Calculated properties

RPBE run on B1 Pd3 in #62, (010) surface finished: surface energy σ = 1.1 J m⁻²
DFT-PBEsol run on Al1 Pt1 Ti1 in #194, (101̄3) surface finished: WF = 4.3 eV
rev-vdW-DF2 run on Al2 Mg1 Se4 in #166 finished: computed bandgap = 1.0 eV
DFT-r2SCAN run on Fe2Co4GaSi in R-3m finished: ρ_calc = 8.28 g cm⁻³, energy above the convex hull of competing phases = -8 meV atom⁻¹, cohesive energy = 4.82 eV per atom, Fermi-level density of states = 0.16 per eV per atom
DFT-HSE06 run on In2 O6 Sn1 Zn1 in #73 finished: computed bandgap = 2.6 eV
the study of a defect (r²SCAN, against HSE06's band edges) run on zinc-blende CdTe in F-43m, interstitial Cl finished: defect formation energy at mid-gap under the most favorable growth conditions = 1.67 eV, interstitial formation energy at mid-gap (elemental reference) = 0.17 eV
DFT-r2SCAN run on Ag3 O4 Sb1 in #91, (110) surface finished: E_vac − E_VBM = 5.7 eV
DFT-r2SCAN run on In3 S6 Y1 in #11 finished: ρ_calc = 4.78 g cm⁻³, energy above the convex hull of competing phases = 35 meV atom⁻¹, cohesive energy = 4.04 eV per atom [experiment: In3 S6 Y1 (orthorhombic, Pbam): density 4.38 g/cm³ (directly measured density)]